1. C$_{4}$CdHgIn$_{2}$Sc$_{2}$ (space group No. 115), 1 + 1 superlattice: MACE-MPA-0 (machine-learned potential) cell volume per atom 17.6 Å^3/atom
2. CoIr (space group No. 166), 1 + 1 superlattice: rSCAN (remark: not the ground state; doubtful) cell volume per atom 13.0 Å^3/atom
3. SnBiSbTe4, sheet, two layers, parallel, Te over Bi: optB88-vdW (remark: doubtful) electron affinity (EA) 4.67 eV
4. CaLa (space group No. 123), 1 + 1 superlattice: SCAN cell volume per atom 39.8 Å^3/atom
5. In$_{2}$SSe, sheet, two layers, turned 180°, Se over a hollow: PET-MAD-S 1.6+D3(BJ) (machine-learned potential) interlayer binding energy E$_{b}$ of the two sheets 0.286 J m⁻²
6. Au$_{3}$Sc (space group No. 194): DFT (PBE) electronic density of states near the Fermi level (within about 0.4 eV) 0.525 states/eV per atom
7. Mg2Zn2SSe2Te (space group P-421m), 2 + 2 superlattice: HSE06@PBE calculated energy gap 2.61 eV
8. As$_{2}$BaPt$_{2}$Sr (space group No. 164), 3 + 3 superlattice: DFT-LDA crystallographic density D$_{x}$ 8.913 g/cm³, mean nearest-neighbour distance 2.746 Å, lattice parameter a 4.241 Å, lattice parameter c 27.45 Å, mean interatomic distance between strontium and its 12 nearest neighbouring atoms 3.285 Å, mean interatomic distance between barium and its 12 nearest neighbouring atoms 3.418 Å
9. P$_{2}$PbSn (space group No. 10), 1 + 1 superlattice: DFT-LDA electronic density of states near the Fermi level (within about 0.4 eV) 0.185 states/eV per atom
10. ScNb (space group P-6m2), 1 + 1 superlattice: RPBE electronic density of states near the Fermi level (within about 0.4 eV) 1.238 states/eV per atom
11. Cl$_{2}$Mg, sheet: PBE+D4 ionisation energy 8.23 eV
12. NbS$_{2}$, sheet: PBE+D3(BJ) work function 5.30 eV
13. C11b MoSi$_{2}$: DFT-LDA electronic density of states near the Fermi level (within about 0.4 eV) 0.124 states/eV per atom
14. Bi$_{2}$Se$_{2}$Te, sheet, two layers, parallel, Se over Se: HSE06@PBE ionisation energy 6.02 eV
15. GeSnTe$_{2}$ (space group No. 160), 1 + 1 superlattice: DFT (r2SCAN) calculated energy gap 0.50 eV
16. SnPb (space group P4/nmm), 2 + 2 superlattice: DFT (PBE) cell volume per atom 30.0 Å^3/atom